Computed values

the reaction Al(CH3)2(Cp)* → Al(CH3)(Cp)* + CH3* on Al-terminated θ-CuAl2(001) was studied in r2SCAN+rVV10//rev-vdW-DF2 (remark: the same calculation in rev-vdW-DF2 missed its lab check; an adsorbate's ring lies on the surface, and has nearly left its metal), where its reaction barrier measured from the adsorbed reactant equals 0.21 eV.